First-principles data

* 4H-SiC, Zn atom occupying a C lattice site, polytype 4H, h-type C site, defect charge -1, unpaired electrons: 1, carrier scattering omitted, 1E20 defects/cm3, temperature 300 K, relaxation-time approx.: PBEsol (partly with r2SCAN force constants) + T-matrix and Boltzmann transport (remark: the same calculation in r2SCAN missed its lab check on dopants that give free carriers; the defect's scattering is probably a little low; leaves out scattering by the defect's spin or reorientation; rough, as its electronic state depends on the k-points; sensitive to a small gap between the defect's levels) phonon frequency at 50% cumulative lattice thermal conductivity 2.3 THz, phonon mean free path at 50% cumulative thermal conductivity 830 nm
* ZnInGaO4 [#160], Sb atom occupying a Zn lattice site, ordered cell, defect charge +3, defect density 1e20 cm⁻³, relaxation time approximation at 300 K, scattering by free carriers not included: HSE06 (partly with r2SCAN force constants) + T-matrix and Boltzmann transport (remark: the same calculation in r2SCAN missed its lab check on dopants that give free carriers; the defect's scattering is probably a little low; the real, disordered material conducts heat much less well) phonon frequency at 50% cumulative lattice thermal conductivity 1.3 THz, phonon mean free path at 50% cumulative thermal conductivity 240 nm
* beta-Si3N4 [P63/m], B on Si's site, charge -1, no free-carrier scattering, 1e20 defects/cm³, 300 K, relaxation-time approximation: HSE06 (partly with r2SCAN force constants) + T-matrix and Boltzmann transport (remark: the same calculation in r2SCAN missed its lab check on dopants that give free carriers; the defect's scattering is probably a little low; this method makes the pure crystal's conductivity far too high) phonon frequency at 50% cumulative lattice thermal conductivity 4.5 THz, phonon mean free path at 50% cumulative thermal conductivity 300 nm
* zinc-blende Ge0.5Si0.5 [#216], W atom occupying a Si lattice site, ordered structural model, 1×10²⁰ neutral defects per cm³, each with 2 unpaired electrons, at 300 K within the RTA: r2SCAN + T-matrix and Boltzmann transport (remark: this method missed its lab check; leaves out scattering by the defect's spin or reorientation; the real, disordered material conducts heat much less well) phonon frequency at 50% cumulative lattice thermal conductivity 1.4 THz, phonon mean free path at 50% cumulative thermal conductivity 290 nm
* cubic BAs, Sb atom occupying a B lattice site, BTE-RTA, T = 300 K, q = +2, n_def = 1e20 cm⁻³, carrier-phonon scattering not included: HSE06 (partly with r2SCAN force constants) + T-matrix and Boltzmann transport (remark: the same calculation in r2SCAN missed its lab check on dopants that give free carriers; from a small supercell, whose images affect the defect strongly) phonon frequency at 50% cumulative lattice thermal conductivity 4.5 THz, phonon mean free path at 50% cumulative thermal conductivity 230 nm
* zinc-blende GaAs, Fe atom occupying a Ga lattice site, defect conc. 1E20/cm³, zero charge, 5 unpaired e⁻, temp. 300 K, relaxation-time approx.: PBEsol (partly with r2SCAN force constants) + T-matrix and Boltzmann transport (remark: the same calculation in r2SCAN missed its lab check; leaves out scattering by the defect's spin or reorientation; the change in the bonds probably reaches beyond the atoms calculated) phonon frequency at 50% cumulative lattice thermal conductivity 1.5 THz, phonon mean free path at 50% cumulative thermal conductivity 200 nm
* wurtzite AlN [P63mc], Si on Al's site, charge +1, no free-carrier scattering, 1e20 defects/cm³, 300 K, relaxation-time approximation: PBEsol (partly with r2SCAN force constants) + T-matrix and Boltzmann transport (remark: the same calculation in r2SCAN missed its lab check on dopants that give free carriers; the defect's scattering is probably a little low) phonon frequency at 50% cumulative lattice thermal conductivity 4.7 THz, phonon mean free path at 50% cumulative thermal conductivity 290 nm
* wurtzite ZnO [P63mc], Si on Zn's site, charge +2, no free-carrier scattering, 1e20 defects/cm³, 300 K, relaxation-time approximation: PBEsol (partly with r2SCAN force constants) + T-matrix and Boltzmann transport (remark: the same calculation in r2SCAN missed its lab check on dopants that give free carriers; the defect's scattering is probably a little low) phonon frequency at 50% cumulative lattice thermal conductivity 1.8 THz, phonon mean free path at 50% cumulative thermal conductivity 150 nm
* alpha-Al2O3 [R-3c], H on O's site, charge -1, H relaxed off the site, like an interstitial beside a vacancy, no free-carrier scattering, 1e20 defects/cm³, 300 K, relaxation-time approximation: HSE06 (partly with r2SCAN force constants) + T-matrix and Boltzmann transport (remark: the same calculation in r2SCAN missed its lab check on dopants that give free carriers; the defect's scattering is probably a little low) phonon frequency at 50% cumulative lattice thermal conductivity 4.5 THz, phonon mean free path at 50% cumulative thermal conductivity 42 nm
* zinc-blende AlP, Ge atom occupying a P lattice site, BTE-RTA, T = 300 K, q = -1, n_def = 1e20 cm⁻³, carrier-phonon scattering not included: r2SCAN + T-matrix and Boltzmann transport (remark: this method missed its lab check on dopants that give free carriers; the defect's scattering is probably a little low) phonon frequency at 50% cumulative lattice thermal conductivity 2.5 THz, phonon mean free path at 50% cumulative thermal conductivity 140 nm
* diamond (C), substitutional Cu impurity, defect conc. 1E20/cm³, zero charge, 3 unpaired e⁻, temp. 300 K, relaxation-time approx.: HSE06 (partly with r2SCAN force constants) + T-matrix and Boltzmann transport (remark: the same calculation in r2SCAN missed its lab check; leaves out scattering by the defect's spin or reorientation; from a small supercell, whose images affect the defect strongly) phonon frequency at 50% cumulative lattice thermal conductivity 9.8 THz, phonon mean free path at 50% cumulative thermal conductivity 280 nm
* Si-I, substitutional Y impurity, defect charge -1, Y in a relaxed off-site position, scattering by free carriers excluded, 1e20 defects per cm³, at 300 K within the RTA: r2SCAN + T-matrix and Boltzmann transport (remark: this method missed its lab check on dopants that give free carriers; rough, as an atom is too loosely held to be harmonic) phonon frequency at 50% cumulative lattice thermal conductivity 2.9 THz, phonon mean free path at 50% cumulative thermal conductivity 54 nm
* MgO [Fm-3m], Ga on Mg's site, charge +1, no free-carrier scattering, 1e20 defects/cm³, 300 K, relaxation-time approximation: r2SCAN + T-matrix and Boltzmann transport (remark: this method missed its lab check on dopants that give free carriers; the defect's scattering is probably a little low) phonon frequency at 50% cumulative lattice thermal conductivity 6.3 THz, phonon mean free path at 50% cumulative thermal conductivity 29 nm
* alpha-Ga2O3 [#167], vacant O lattice site, neutral defects, 1 × 10²⁰ cm⁻³, 300 K, RTA: PBEsol (partly with r2SCAN force constants) + T-matrix and Boltzmann transport (remark: the same calculation in r2SCAN missed its lab check; may not be converged in the phonon mesh; the change in the bonds probably reaches beyond the atoms calculated; a lower structure may have been missed; this charge state may not be the stable one) phonon frequency at 50% cumulative lattice thermal conductivity 2.5 THz, phonon mean free path at 50% cumulative thermal conductivity 54 nm
* diamond-cubic Ge, substitutional Ti impurity, neutral defects, 1 × 10²⁰ cm⁻³, 300 K, RTA: PBEsol (partly with r2SCAN force constants) + T-matrix and Boltzmann transport (remark: the same calculation in r2SCAN missed its lab check; from a small supercell, whose images affect the defect strongly; the host's gap nearly or wholly closes in this functional) phonon frequency at 50% cumulative lattice thermal conductivity 0.92 THz, phonon mean free path at 50% cumulative thermal conductivity 550 nm
* zinc-blende InP, vacant In lattice site, BTE-RTA, T = 300 K, q = -3, n_def = 1e20 cm⁻³, carrier-phonon scattering not included: HSE06 (partly with r2SCAN force constants) + T-matrix and Boltzmann transport (remark: the same calculation in r2SCAN missed its lab check on dopants that give free carriers; the defect's scattering is probably a little low; the change in the bonds probably reaches beyond the atoms calculated; from a small supercell, whose images affect the defect strongly; a lower structure may have been missed; this charge state may not be the stable one) phonon frequency at 50% cumulative lattice thermal conductivity 0.76 THz, phonon mean free path at 50% cumulative thermal conductivity 700 nm